DFT results

At the harmonic transition-state theory on rev-vdW-DF2 level, the reaction Rh(acac)(CO)2* + O* → Rh(acac)(CO)* + CO2* on Rh(211) (acac: acetylacetonate) (remark: this method missed its lab check on barriers; the path may rise further; only an estimate, as no saddle converged) shows a log10 of the forward rate constant in s⁻¹ at 200 °C, per site at unit coverages of -8.3, a log10 of the forward rate constant in s⁻¹ at 300 °C, per site at unit coverages of -4.7, a log10 of the forward rate constant in s⁻¹ at 400 °C, per site at unit coverages of -2.2 and a log10(k_rev/s⁻¹) at 300 °C, per site at unit coverages of -0.8.
At the harmonic transition-state theory on RPBE//rev-vdW-DF2 level, the F-transfer step from adsorbed CF3C(O)CHC(CF)O to the Ru(0001) surface, CF3C(O)CHC(CF)O* → CC(O)CHC(CF3)O* + F* shows a base-10 logarithm of the forward reaction rate constant in s⁻¹ at 200 °C of 8.0, a base-10 logarithm of the forward reaction rate constant in s⁻¹ at 300 °C of 8.9, a base-10 logarithm of the forward reaction rate constant in s⁻¹ at 400 °C of 9.6 and a log10(k_rev/s⁻¹) at 300 °C, per site at unit coverages of 2.0.
According to harmonic transition-state theory on RPBE//rev-vdW-DF2, the reaction Al(CH3CH(CH3)O)(CH3)* → Al(CH3CH(CH3)O)* + CH3* on Al-terminated γ-TiAl(110) has a base-10 logarithm of the forward reaction rate constant in s⁻¹ at 200 °C of 4.3, a base-10 logarithm of the forward reaction rate constant in s⁻¹ at 300 °C of 5.8, a base-10 logarithm of the forward reaction rate constant in s⁻¹ at 400 °C of 6.8 and a log10(k_rev/s⁻¹) at 300 °C, per site at unit coverages of 10.3.
At the harmonic transition-state theory on rev-vdW-DF2 level, decomposition of adsorbed Mo(PF2)(PF3)2 to adsorbed Mo(PF3)2 and adsorbed PF2 on the Mo(110) surface (remark: this method missed its lab check on barriers) shows a base-10 logarithm of the forward reaction rate constant in s⁻¹ at 200 °C of 7.9, a base-10 logarithm of the forward reaction rate constant in s⁻¹ at 300 °C of 8.8, a base-10 logarithm of the forward reaction rate constant in s⁻¹ at 400 °C of 9.4 and a log10(k_rev/s⁻¹) at 300 °C, per site at unit coverages of -0.6.
According to harmonic transition-state theory on RPBE//rev-vdW-DF2, the reaction cyclo[CH2CHCHCHCHCH]* → C6H6* + H* on Si-terminated C54-TiSi2(111) has a base-10 logarithm of the forward reaction rate constant in s⁻¹ at 200 °C of 9.8, a base-10 logarithm of the forward reaction rate constant in s⁻¹ at 300 °C of 10.5, a base-10 logarithm of the forward reaction rate constant in s⁻¹ at 400 °C of 11.0 and a log10(k_rev/s⁻¹) at 300 °C, per site at unit coverages of 1.6.
At the harmonic transition-state theory on rev-vdW-DF2 level, CH2OH(ads) → HCHO(ads) + H(ads) on HfN(100) with mixed Hf/N termination (remark: this method missed its lab check on barriers; the program warned about an electronic state) shows a base-10 logarithm of the forward reaction rate constant in s⁻¹ at 200 °C of 6.7, a base-10 logarithm of the forward reaction rate constant in s⁻¹ at 300 °C of 7.6, a base-10 logarithm of the forward reaction rate constant in s⁻¹ at 400 °C of 8.3 and a log10(k_rev/s⁻¹) at 300 °C, per site at unit coverages of -0.7.
At the harmonic transition-state theory on r2SCAN+rVV10//rev-vdW-DF2 level, Al/Ni-terminated NiAl(110): Al(Me-amd)(C2H5)* -> Al(C2H5)* + Me-amd* (Me-amd: N,N'-dimethylacetamidinate) (remark: the same calculation in rev-vdW-DF2 missed its lab check on barriers; DFT didn't follow the whole path) shows a base-10 logarithm of the forward reaction rate constant in s⁻¹ at 200 °C of 6.3, a base-10 logarithm of the forward reaction rate constant in s⁻¹ at 300 °C of 7.2, a base-10 logarithm of the forward reaction rate constant in s⁻¹ at 400 °C of 7.9 and a log10(k_rev/s⁻¹) at 300 °C, per site at unit coverages of 10.7.
At the harmonic transition-state theory on optB88-vdW//rev-vdW-DF2 level, the reaction H2* + O* → OH* + H* on Si-terminated hexagonal MoSi2(10-11) (remark: the same calculation in rev-vdW-DF2 missed its lab check on barriers) shows a log10 of the forward rate constant in s⁻¹ at 200 °C, per site at unit coverages of 1.4, a log10 of the forward rate constant in s⁻¹ at 300 °C, per site at unit coverages of 2.8, a log10 of the forward rate constant in s⁻¹ at 400 °C, per site at unit coverages of 3.7 and a log10(k_rev/s⁻¹) at 300 °C, per site at unit coverages of 3.0.
At the harmonic transition-state theory on r2SCAN+rVV10//rev-vdW-DF2 level, the dissociation of adsorbed Al(CH3)F2 into adsorbed AlF2 and CH3 on the Al-terminated Al3Ti(110) surface (remark: the same calculation in rev-vdW-DF2 missed its lab check on barriers) shows a base-10 logarithm of the forward reaction rate constant in s⁻¹ at 200 °C of 6.6, a base-10 logarithm of the forward reaction rate constant in s⁻¹ at 300 °C of 7.8, a base-10 logarithm of the forward reaction rate constant in s⁻¹ at 400 °C of 8.5, a log10(k_rev/s⁻¹) at 300 °C, per site at unit coverages of 12.9 and a log10 of the reactive sticking coefficient at 300 °C of 0.0.
At the harmonic transition-state theory on rev-vdW-DF2 level, the dissociation of adsorbed cyclo[CH2CH2CHCHCH] into adsorbed cyclopentadiene and H on the Al-terminated (100) surface of RuAl (remark: this method missed its lab check on barriers) shows a base-10 logarithm of the forward reaction rate constant in s⁻¹ at 200 °C of 2.2, a base-10 logarithm of the forward reaction rate constant in s⁻¹ at 300 °C of 4.1, a base-10 logarithm of the forward reaction rate constant in s⁻¹ at 400 °C of 5.4 and a log10(k_rev/s⁻¹) at 300 °C, per site at unit coverages of 4.3.
At the harmonic transition-state theory on rev-vdW-DF2 level, the dissociation of adsorbed HCHO into adsorbed CH2 and O on Mo/N-terminated β-Mo2N(001) (remark: this method missed its lab check on barriers) shows a base-10 logarithm of the forward reaction rate constant in s⁻¹ at 200 °C of 2.5, a base-10 logarithm of the forward reaction rate constant in s⁻¹ at 300 °C of 4.4, a base-10 logarithm of the forward reaction rate constant in s⁻¹ at 400 °C of 5.8, a log10(k_rev/s⁻¹) at 300 °C, per site at unit coverages of -1.1 and a log10 of the reactive sticking coefficient at 300 °C of 0.0.
According to harmonic transition-state theory on r2SCAN+rVV10//rev-vdW-DF2, the reaction Sc(MeCp)2* → Sc(MeCp)* + (MeCp)* on Al/Sc-terminated Al3Sc(111) (remark: the same calculation in rev-vdW-DF2 missed its lab check on barriers; DFT didn't follow the whole path) has a base-10 logarithm of the forward reaction rate constant in s⁻¹ at 200 °C of 6.4, a base-10 logarithm of the forward reaction rate constant in s⁻¹ at 300 °C of 7.6, a base-10 logarithm of the forward reaction rate constant in s⁻¹ at 400 °C of 8.4 and a log10(k_rev/s⁻¹) at 300 °C, per site at unit coverages of 6.2.
At the harmonic transition-state theory on rev-vdW-DF2 level, HCN(ads) → CH(ads) + N(ads) on IrAl(110) with mixed Al/Ir termination (remark: this method missed its lab check on barriers) shows a base-10 logarithm of the forward reaction rate constant in s⁻¹ at 200 °C of -1.6, a base-10 logarithm of the forward reaction rate constant in s⁻¹ at 300 °C of 0.9, a base-10 logarithm of the forward reaction rate constant in s⁻¹ at 400 °C of 2.7, a log10(k_rev/s⁻¹) at 300 °C, per site at unit coverages of 3.8 and a log10 of the reactive sticking coefficient at 300 °C of -5.3.
At the harmonic transition-state theory on rev-vdW-DF2 level, CH3CH(CH3)N(ads) → CH3C(CH3)N(ads) + H(ads) on NiSi(111) with mixed Ni/Si termination (remark: this method missed its lab check on barriers) shows a base-10 logarithm of the forward reaction rate constant in s⁻¹ at 200 °C of 8.8, a base-10 logarithm of the forward reaction rate constant in s⁻¹ at 300 °C of 9.5, a base-10 logarithm of the forward reaction rate constant in s⁻¹ at 400 °C of 10.0 and a log10(k_rev/s⁻¹) at 300 °C, per site at unit coverages of 8.4.
At the harmonic transition-state theory on r2SCAN+rVV10//rev-vdW-DF2 level, H atom transfer from adsorbed CH2OH to the Al-terminated Al3Ta(110) surface, leaving CHOH* (remark: the same calculation in rev-vdW-DF2 missed its lab check on barriers) shows a base-10 logarithm of the forward reaction rate constant in s⁻¹ at 200 °C of -2.7, a base-10 logarithm of the forward reaction rate constant in s⁻¹ at 300 °C of 0.0, a base-10 logarithm of the forward reaction rate constant in s⁻¹ at 400 °C of 1.9 and a log10(k_rev/s⁻¹) at 300 °C, per site at unit coverages of 9.0.
At the harmonic transition-state theory on optB88-vdW//rev-vdW-DF2 level, the elementary step cyclo[CH2CHCHCHCHCHCHCH]* → cyclo[CHCHCHCHCHCHCHCH]* + H* on the Cu(111) surface (remark: the same calculation in rev-vdW-DF2 missed its lab check on barriers) shows a base-10 logarithm of the forward reaction rate constant in s⁻¹ at 200 °C of 6.5, a base-10 logarithm of the forward reaction rate constant in s⁻¹ at 300 °C of 7.8, a base-10 logarithm of the forward reaction rate constant in s⁻¹ at 400 °C of 8.7 and a log10(k_rev/s⁻¹) at 300 °C, per site at unit coverages of 6.1.
According to harmonic transition-state theory on RPBE//rev-vdW-DF2, CCH2CHC* + O* → CCHCHC* + OH* on Ir(211) has a log10 of the forward rate constant in s⁻¹ at 200 °C, per site at unit coverages of -2.3, a log10 of the forward rate constant in s⁻¹ at 300 °C, per site at unit coverages of 0.4, a log10 of the forward rate constant in s⁻¹ at 400 °C, per site at unit coverages of 2.3 and a log10(k_rev/s⁻¹) at 300 °C, per site at unit coverages of 1.0.
At the harmonic transition-state theory on rev-vdW-DF2 level, the surface reaction CH2NH2* → CH2* + NH2* on the Si termination of TiSi(210) indexed with b < c < a (remark: this method missed its lab check on barriers) shows a base-10 logarithm of the forward reaction rate constant in s⁻¹ at 200 °C of 4.0, a base-10 logarithm of the forward reaction rate constant in s⁻¹ at 300 °C of 5.7, a base-10 logarithm of the forward reaction rate constant in s⁻¹ at 400 °C of 6.9 and a log10(k_rev/s⁻¹) at 300 °C, per site at unit coverages of -0.6.
At the harmonic transition-state theory on r2SCAN+rVV10//rev-vdW-DF2 level, CH3CH2CO* + O* → CH3CHCO* + OH* on Co(0001) (remark: the same calculation in rev-vdW-DF2 missed its lab check on barriers) shows a log10 of the forward rate constant in s⁻¹ at 200 °C, per site at unit coverages of 3.8, a log10 of the forward rate constant in s⁻¹ at 300 °C, per site at unit coverages of 5.4, a log10 of the forward rate constant in s⁻¹ at 400 °C, per site at unit coverages of 6.5 and a log10(k_rev/s⁻¹) at 300 °C, per site at unit coverages of 6.9.
According to harmonic transition-state theory on RPBE//rev-vdW-DF2, the H-transfer step from adsorbed CH3CH2OH to the Ni(111) surface, CH3CH2OH* → CH2CH2OH* + H* has a base-10 logarithm of the forward reaction rate constant in s⁻¹ at 200 °C of 1.8, a base-10 logarithm of the forward reaction rate constant in s⁻¹ at 300 °C of 3.5, a base-10 logarithm of the forward reaction rate constant in s⁻¹ at 400 °C of 4.8, a log10(k_rev/s⁻¹) at 300 °C, per site at unit coverages of 7.8 and a log10 of the reactive sticking coefficient at 300 °C of -13.8.
According to harmonic transition-state theory on optB88-vdW//rev-vdW-DF2, the elementary step Al(C2H5)3Cl(ads) + Cu(ads) → Al(C2H5)2Cl(ads) + Cu(C2H5)(ads) on θ-CuAl2(001) with Al termination (remark: the same calculation in rev-vdW-DF2 missed its lab check on barriers; the surface itself rearranges; the path may rise further; only an estimate, as no saddle converged) has a log10 of the forward rate constant in s⁻¹ at 200 °C, per site at unit coverages of 7.8, a log10 of the forward rate constant in s⁻¹ at 300 °C, per site at unit coverages of 8.6 and a log10 of the forward rate constant in s⁻¹ at 400 °C, per site at unit coverages of 9.2.
According to harmonic transition-state theory on RPBE//rev-vdW-DF2, cleavage of iodine from surface-bound SiI3CH3, with SiI2CH3 and I both staying adsorbed, on tetragonal WSi2(112) terminated by silicon (remark: the reactant is unbound in this method, so this means little) has a base-10 logarithm of the forward reaction rate constant in s⁻¹ at 200 °C of 10.1, a base-10 logarithm of the forward reaction rate constant in s⁻¹ at 300 °C of 10.6 and a base-10 logarithm of the forward reaction rate constant in s⁻¹ at 400 °C of 11.0.
At the harmonic transition-state theory on RPBE//rev-vdW-DF2 level, the surface step cyclo[CH(CH2CH3)CH2CH2CH2CH2]* → cyclo[C(CH2CH3)CH2CH2CH2CH2]* + H* on the Ru/Si-terminated CsCl-type RuSi(110) surface (remark: the reactant is unbound in this method, so this means little) shows a base-10 logarithm of the forward reaction rate constant in s⁻¹ at 200 °C of -5.5, a base-10 logarithm of the forward reaction rate constant in s⁻¹ at 300 °C of -2.4 and a base-10 logarithm of the forward reaction rate constant in s⁻¹ at 400 °C of -0.2.
At the harmonic transition-state theory on optB88-vdW//rev-vdW-DF2 level, the reaction CH3CHCH2* → CH3CHCH* + H* on Si-terminated MnP-type RhSi(011) (axes b < a < c) (remark: the same calculation in rev-vdW-DF2 missed its lab check on barriers) shows a base-10 logarithm of the forward reaction rate constant in s⁻¹ at 200 °C of 3.8, a base-10 logarithm of the forward reaction rate constant in s⁻¹ at 300 °C of 5.4, a base-10 logarithm of the forward reaction rate constant in s⁻¹ at 400 °C of 6.6, a log10(k_rev/s⁻¹) at 300 °C, per site at unit coverages of 5.0 and a log10 of the reactive sticking coefficient at 300 °C of -3.9.
According to harmonic transition-state theory on optB88-vdW//rev-vdW-DF2, Ta(NH2)(HF)F4* decomposition to Ta(NH2)F4* and HF* over the N-terminated (10-11) facet of epsilon-TaN (remark: the same calculation in rev-vdW-DF2 missed its lab check on barriers; the barrier may be far too high, as the path may not begin at the reactant's lowest pose; no saddle, as the path falls straight to the products; a reactant or product has no intact minimum) has a base-10 logarithm of the forward reaction rate constant in s⁻¹ at 200 °C of 3.4, a base-10 logarithm of the forward reaction rate constant in s⁻¹ at 300 °C of 5.2 and a base-10 logarithm of the forward reaction rate constant in s⁻¹ at 400 °C of 6.5.
At the harmonic transition-state theory on r2SCAN+rVV10//rev-vdW-DF2 level, the reaction Al(CH3)* + H* → Al* + CH4* on Al/Rh-terminated RhAl(110) (remark: the same calculation in rev-vdW-DF2 missed its lab check on barriers) shows a log10 of the forward rate constant in s⁻¹ at 200 °C, per site at unit coverages of -8.4, a log10 of the forward rate constant in s⁻¹ at 300 °C, per site at unit coverages of -4.7, a log10 of the forward rate constant in s⁻¹ at 400 °C, per site at unit coverages of -2.1 and a log10(k_rev/s⁻¹) at 300 °C, per site at unit coverages of 2.6.
At the harmonic transition-state theory on RPBE//rev-vdW-DF2 level, the reaction MoBr4* + H* → MoBr3* + HBr* on Si-terminated Mo3Si(110) (remark: probably too high; only an estimate, as no saddle converged) shows a log10 of the forward rate constant in s⁻¹ at 200 °C, per site at unit coverages of 5.5, a log10 of the forward rate constant in s⁻¹ at 300 °C, per site at unit coverages of 7.2, a log10 of the forward rate constant in s⁻¹ at 400 °C, per site at unit coverages of 8.5 and a log10(k_rev/s⁻¹) at 300 °C, per site at unit coverages of 8.9.
According to harmonic transition-state theory on rev-vdW-DF2, TiNF2* decomposition to TiF2* + N* on the mixed N–Ti termination of TiN(100) (remark: this method missed its lab check on barriers) has a base-10 logarithm of the forward reaction rate constant in s⁻¹ at 200 °C of -15.9, a base-10 logarithm of the forward reaction rate constant in s⁻¹ at 300 °C of -10.8, a base-10 logarithm of the forward reaction rate constant in s⁻¹ at 400 °C of -7.2 and a log10(k_rev/s⁻¹) at 300 °C, per site at unit coverages of 10.9.
According to harmonic transition-state theory on optB88-vdW//rev-vdW-DF2, the reaction Co(tmeda)* → Co(CH3N(CH2)CH2CH2N(CH3)CH3)* + H* on Si-terminated CoSi2(111) (tmeda: tetramethylethylenediamine) (remark: the same calculation in rev-vdW-DF2 missed its lab check on barriers) has a base-10 logarithm of the forward reaction rate constant in s⁻¹ at 200 °C of 1.9, a base-10 logarithm of the forward reaction rate constant in s⁻¹ at 300 °C of 4.0, a base-10 logarithm of the forward reaction rate constant in s⁻¹ at 400 °C of 5.5 and a log10(k_rev/s⁻¹) at 300 °C, per site at unit coverages of 4.9.
According to harmonic transition-state theory on optB88-vdW//rev-vdW-DF2, the surface reaction HCl(ads) + O(ads) → OH(ads) + Cl(ads) on Ni-terminated δ-Ni2Si(100) (lattice parameters b < a < c) (remark: the same calculation in rev-vdW-DF2 missed its lab check on barriers) has a log10 of the forward rate constant in s⁻¹ at 200 °C, per site at unit coverages of 10.4, a log10 of the forward rate constant in s⁻¹ at 300 °C, per site at unit coverages of 10.8, a log10 of the forward rate constant in s⁻¹ at 400 °C, per site at unit coverages of 11.0 and a log10(k_rev/s⁻¹) at 300 °C, per site at unit coverages of 2.6.
At the harmonic transition-state theory on rev-vdW-DF2 level, the reaction cyclo[CH(SiH2)CHCHCHCH]* → cyclo[CH(SiH)CHCHCHCH]* + H* on Si-terminated NiSi2(111) (remark: this method missed its lab check on barriers; the saddle has no imaginary mode on a rigid slab; the barrier may be too low, as DFT didn't follow the whole path) shows a base-10 logarithm of the forward reaction rate constant in s⁻¹ at 200 °C of 3.5, a base-10 logarithm of the forward reaction rate constant in s⁻¹ at 300 °C of 5.1, a base-10 logarithm of the forward reaction rate constant in s⁻¹ at 400 °C of 6.2 and a log10(k_rev/s⁻¹) at 300 °C, per site at unit coverages of 5.2.
According to harmonic transition-state theory on optB88-vdW//rev-vdW-DF2, the reaction Co(Me-amd)2* + H* → Co(Me-amd)* + HMe-amd* on Al/Co-terminated CoAl(110) (HMe-amd: N,N'-dimethylacetamidine, Me-amd: N,N'-dimethylacetamidinate) (remark: the same calculation in rev-vdW-DF2 missed its lab check on barriers; the saddle has no imaginary mode on a rigid slab; the program warned about an electronic state; the saddle is only one stage's, and another may be higher; DFT didn't follow the whole path) has a log10 of the forward rate constant in s⁻¹ at 200 °C, per site at unit coverages of -9.3, a log10 of the forward rate constant in s⁻¹ at 300 °C, per site at unit coverages of -5.5, a log10 of the forward rate constant in s⁻¹ at 400 °C, per site at unit coverages of -2.9 and a log10(k_rev/s⁻¹) at 300 °C, per site at unit coverages of 0.3.